First-principles data

According to revPBE+D3(BJ), monoclinic silicon disulfide (space group P21/c, No. 14) (+1% equibiaxial strain in (100)) has a softest optical mode frequency at q = 0 (negative if unstable) of 91.12 cm⁻¹.

At the EAM (force field) level, ω-tantalum metal shows a softest optical mode frequency at q = 0 (negative if unstable) of -104.8 cm⁻¹.

At the DFT (PBEsol) level, chalcopyrite ZnSiAs2 (space group I-42d) (-3% biaxial strain in the (100) plane) shows a softest optical mode frequency at q = 0 (negative if unstable) of 65.18 cm⁻¹.

At the SevenNet-l3i5 (machine-learned potential) level, monoclinic Ge2OF5 (space group C2/m, No. 12) shows a softest optical mode frequency at q = 0 (negative if unstable) of -91.12 cm⁻¹.